Computed values

[r²SCAN] TiPdCd in P4/nmm: titanium 3d occupation number per atom = 2.9, DOS-weighted average of E − EF over occupied Ti 3d states = -1.46 eV, palladium 4d occupation number per atom = 9.4, DOS-weighted average of E − EF over occupied Pd 4d states = -3.57 eV, cadmium 4d occupation number per atom = 10, DOS-weighted average of E − EF over occupied Cd 4d states = -9.33 eV
[r²SCAN] Ta2Ru3Ga in Cmmm: tantalum 5d occupation number per atom = 3.7, DOS-weighted average of E − EF over occupied Ta 5d states = -4.03 eV, ruthenium 4d occupation number per atom = 7.3, DOS-weighted average of E − EF over occupied Ru 4d states = -3.63 eV, gallium 4s occupation number per atom = 1.0, DOS-weighted average of E − EF over occupied Ga 4s states = -8.32 eV
[r²SCAN] SrRh6Ge3Si in P-6m2: rhodium 4d occupation number per atom = 8.4, DOS-weighted average of E − EF over occupied Rh 4d states = -2.61 eV, germanium 4s occupation number per atom = 1.4, DOS-weighted average of E − EF over occupied Ge 4s states = -9.14 eV, germanium 4p occupation number per atom = 2.7, DOS-weighted average of E − EF over occupied Ge 4p states = -3.74 eV
[r²SCAN+U] Rb3CaNi2F9 in P-3m1: rubidium 4p occupation number per atom = 6.0, Rb 4p-band center vs. VBM (occupied states) = -7.67 eV, nickel 3d occupation number per atom = 8.1, Ni 3d-band center vs. VBM (occupied states) = -1.37 eV, fluorine 2p occupation number per atom = 5.8, F 2p-band center vs. VBM (occupied states) = -2.17 eV
[r²SCAN] Ca3Cd4ZnO8 in C2/m: cadmium 4d occupation number per atom = 10, Cd 4d-band center vs. VBM (occupied states) = -6.64 eV, zinc 3d occupation number per atom = 10, Zn 3d-band center vs. VBM (occupied states) = -4.98 eV, oxygen 2p occupation number per atom = 5.3, O 2p-band center vs. VBM (occupied states) = -1.80 eV
[r²SCAN] La2Ga3Si in P-6m2: lanthanum 5d occupation number per atom = 2.1, DOS-weighted average of E − EF over occupied La 5d states = -1.86 eV, lanthanum 4f occupation number per atom = 0.1, DOS-weighted average of E − EF over occupied La 4f states = -1.63 eV, gallium 4s occupation number per atom = 1.0, DOS-weighted average of E − EF over occupied Ga 4s states = -6.92 eV
[r²SCAN] CaZnAl2 in Cmcm: zinc 3d occupation number per atom = 9.9, DOS-weighted average of E − EF over occupied Zn 3d states = -7.64 eV, aluminum 3p occupation number per atom = 2.8, DOS-weighted average of E − EF over occupied Al 3p states = -2.62 eV
[r²SCAN] HfPtAl5 in P4/mmm: hafnium 5d occupation number per atom = 3.5, DOS-weighted average of E − EF over occupied Hf 5d states = -2.97 eV, platinum 5d occupation number per atom = 9.0, DOS-weighted average of E − EF over occupied Pt 5d states = -5.34 eV, aluminum 3p occupation number per atom = 2.1, DOS-weighted average of E − EF over occupied Al 3p states = -4.31 eV
[r²SCAN] BaRh6Ge3Si in P-6m2: barium 5p occupation number per atom = 5.9, DOS-weighted average of E − EF over occupied Ba 5p states = -12.85 eV, rhodium 4d occupation number per atom = 8.4, DOS-weighted average of E − EF over occupied Rh 4d states = -2.53 eV, germanium 4s occupation number per atom = 1.4, DOS-weighted average of E − EF over occupied Ge 4s states = -9.00 eV
[r²SCAN] La2Pt4ZnGe3 in P-4m2: zinc 3d occupation number per atom = 10, DOS-weighted average of E − EF over occupied Zn 3d states = -7.53 eV, germanium 4s occupation number per atom = 1.4, DOS-weighted average of E − EF over occupied Ge 4s states = -9.25 eV, germanium 4p occupation number per atom = 2.9, DOS-weighted average of E − EF over occupied Ge 4p states = -3.72 eV
[r²SCAN] MgHf3Mn2 in P4/mmm: hafnium 5d occupation number per atom = 3.2, DOS-weighted average of E − EF over occupied Hf 5d states = -2.00 eV, manganese 3d occupation number per atom = 6.0, DOS-weighted average of E − EF over occupied Mn 3d states = -1.27 eV
[r²SCAN] LaFeSn in P4/nmm: tin 5s occupation number per atom = 1.4, DOS-weighted average of E − EF over occupied Sn 5s states = -7.70 eV, tin 5p occupation number per atom = 3.2, DOS-weighted average of E − EF over occupied Sn 5p states = -2.35 eV
[r²SCAN] Zr2Pt2InBi in I-42d: zirconium 4d occupation number per atom = 2.9, Zr 4d-band center vs. VBM (occupied states) = -2.17 eV, platinum 5d occupation number per atom = 8.9, Pt 5d-band center vs. VBM (occupied states) = -3.77 eV, indium 5s occupation number per atom = 1.2, In 5s-band center vs. VBM (occupied states) = -5.79 eV
[r²SCAN+rVV10] Rb2YbMgSb2 in P-4m2: rubidium 4p occupation number per atom = 6.0, Rb 4p-band center vs. VBM (occupied states) = -13.16 eV, ytterbium 5d occupation number per atom = 1.9, ytterbium 4f occupation number per atom = 13.9, Yb 4f-band center vs. VBM (occupied states) = -0.06 eV, antimony 5s occupation number per atom = 1.6
[r²SCAN] FeNi12In3 in P4/mmm: indium 5p occupation number per atom = 2.5, DOS-weighted average of E − EF over occupied In 5p states = -4.09 eV
[r²SCAN] CaIn6Bi in Cmmm: bismuth 6p occupation number per atom = 3.2, DOS-weighted average of E − EF over occupied Bi 6p states = -2.94 eV
[r²SCAN+rVV10] SrCa2Se3 in Immm: selenium 4p occupation number per atom = 5.4, Se 4p-band center vs. VBM (occupied states) = -1.42 eV
[r²SCAN] Ba2CaIn2O6 in I4/mmm: barium 5p occupation number per atom = 5.9, Ba 5p-band center vs. VBM (occupied states) = -11.33 eV, indium 5s occupation number per atom = 0.6, In 5s-band center vs. VBM (occupied states) = -5.14 eV, indium 5p occupation number per atom = 0.8, In 5p-band center vs. VBM (occupied states) = -3.05 eV
[r²SCAN] La2MgSn8 in P4/mmm: tin 5p occupation number per atom = 2.5, DOS-weighted average of E − EF over occupied Sn 5p states = -2.66 eV
[r²SCAN+rVV10] C3H6NO5PZn in P2_1/c: nitrogen 2p occupation number per atom = 4.0, N 2p-band center vs. VBM (occupied states) = -7.05 eV, hydrogen 1s occupation number per atom = 0.6, H 1s-band center vs. VBM (occupied states) = -5.97 eV, zinc 3d occupation number per atom = 9.9, Zn 3d-band center vs. VBM (occupied states) = -3.73 eV
[r²SCAN] Ga7Sn in I4/mmm: gallium 4s occupation number per atom = 1.3, DOS-weighted average of E − EF over occupied Ga 4s states = -5.14 eV, gallium 4p occupation number per atom = 1.8, DOS-weighted average of E − EF over occupied Ga 4p states = -4.38 eV, tin 5s occupation number per atom = 1.4, DOS-weighted average of E − EF over occupied Sn 5s states = -6.59 eV
[r²SCAN] YSc2AuC in P4/mmm: carbon 2p occupation number per atom = 3.5, DOS-weighted average of E − EF over occupied C 2p states = -2.40 eV
[r²SCAN] CrFe14Al in P4/mmm: chromium 3d occupation number per atom = 5.0, DOS-weighted average of E − EF over occupied Cr 3d states = -3.13 eV, iron 3d occupation number per atom = 6.8, DOS-weighted average of E − EF over occupied Fe 3d states = -2.52 eV, aluminum 3p occupation number per atom = 2.9, DOS-weighted average of E − EF over occupied Al 3p states = -3.71 eV
[r²SCAN] TiV4Ga in Cmmm: titanium 3d occupation number per atom = 2.9, DOS-weighted average of E − EF over occupied Ti 3d states = -1.54 eV, vanadium 3d occupation number per atom = 3.9, DOS-weighted average of E − EF over occupied V 3d states = -1.45 eV, gallium 4s occupation number per atom = 1.2, DOS-weighted average of E − EF over occupied Ga 4s states = -7.09 eV